[r2SCAN] cubic AlP2 [Pa-3, cubic]: volume = 17.6 Å³/atom
[PBE] hexagonal K3CrSe3 [P63/mcm, hexagonal]: density = 3.02 g/cm³, energy above competing phases = 75 meV/atom, cohesive energy = 2.96 eV/atom
[HSEsol] rhombohedral Cs3Sb7 [R3m, rhombohedral]: theoretical least direct gap = 1.27 eV, density = 4.17 g/cm³, energy above competing phases = 87 meV/atom
[HSE06] rhombohedral RbNdTe2 [R-3m, rhombohedral] (remark: 4f levels left out): theoretical least direct gap = 2.67 eV